Calculated properties

TiN/Al0.67Sc0.33N/TiN stack in short circuit ((0001)-oriented wurtzite film, Ti-terminated (111) electrodes), 8 cation planes thick, ordered alloy with zigzag chains of the rarer cation, rock-salt TiN strained to fit the film, abrupt single-domain model, polarized from bottom to top, with one N vacancy in the layer of cation plane 6 from the bottom, one per 55 Å², neutral cell / PBEsol on r2SCAN+rVV10 geometries (remark: not checked against measurements; the electrode is strained by up to 5.6%) / formation energy of a vacancy with respect to N2 at 0 K, without correction: 4.15 eV